When GeSi₄Sn in P3m1 (pressure: 1 GPa) is calculated with DFT (r2SCAN), the wavenumber of the lowest-lying optical phonon at the Brillouin zone centre (negative if imaginary) is 63.30 cm-1, the average lattice thermal conductivity at 300 K is 50.58 W/(m·K), the lattice contribution to the thermal conductivity normal to the c axis at 300 K is 57.80 W/(m·K), the κL along the c axis at 300 K is 36.12 W/(m·K) and the κl,avg (300 K, no isotope scattering) is 60.88 W/(m·K).
When the Ti-Pt compound Ti₃Pt₄ in I4/mmm (+1.6% [100] uniaxial strain, lateral dimensions fixed) is calculated with MEAM (force field), the wavenumber of the lowest-lying optical phonon at the Brillouin zone centre (negative if imaginary) is 81.35 cm-1.
When AlInPSb in P2₁/m is calculated with hybrid DFT (HSE06), the wavenumber of the lowest-lying optical phonon at the Brillouin zone centre (negative if imaginary) is 26.47 cm-1.
We ran DFT (PBEsol) on W₂TiC₃ (tungsten titanium carbide) in I4/mmm and found that its wavenumber of the lowest-lying optical phonon at the Brillouin zone centre (negative if imaginary) is 101.9 cm-1.
We ran DFT (PBEsol) on V₂B₃ (vanadium boride) in Cmcm (+3% uniaxial strain parallel to [100]) and found that its wavenumber of the lowest-lying optical phonon at the Brillouin zone centre (negative if imaginary) is 186.1 cm-1.
We ran MACE-MPA-0 (machine-learned potential) on the Ta-Ru-Cu compound Ta₃Ru₄Cu in Pmmm and found that its wavenumber of the lowest-lying optical phonon at the Brillouin zone centre (negative if imaginary) is 82.87 cm-1.
When Ba2Pt2SnSbGe4 in Amm2 is calculated with PET-OMat-S (machine-learned potential), the wavenumber of the lowest-lying optical phonon at the Brillouin zone centre (negative if imaginary) is 59.41 cm-1.
We ran DFT (r2SCAN) on the Li-Rh-Ga compound LiRh₂Ga in Fm3̄m (lattice fixed to that of LiRh₂Al) and found that its wavenumber of the lowest-lying optical phonon at the Brillouin zone centre (negative if imaginary) is 169.0 cm-1.
We ran hybrid DFT (HSE06) on CaO₈TeZr₂ in Cmmm (ε_biax = -3% in the (001) plane) and found that its wavenumber of the lowest-lying optical phonon at the Brillouin zone centre (negative if imaginary) is 53.76 cm-1.
When the Ni-Zn compound NiZn₅ in R32 is calculated with hybrid DFT (HSE06), the wavenumber of the lowest-lying optical phonon at the Brillouin zone centre (negative if imaginary) is 93.63 cm-1.
We ran DFT (r2SCAN) on Sc₃In₃GaN₇ (scandium indium gallium nitride) in R3m (ε_biax = -0.5% in the (0001) plane) and found that its wavenumber of the lowest-lying optical phonon at the Brillouin zone centre (negative if imaginary) is 67.07 cm-1, its mean electronic dielectric constant ε∞ is 8.716 and its long-wavelength refractive index n∞ averaged over polarisation directions is 2.952.
We ran GFN1-xTB (tight binding) on ZrMoS₄ (zirconium molybdenum sulfide) in R3m (remark: doubtful: it relaxed to a cell whose proportions differ from the given one's by over 8%) and found that its wavenumber of the lowest-lying optical phonon at the Brillouin zone centre (negative if imaginary) is 24.31 cm-1.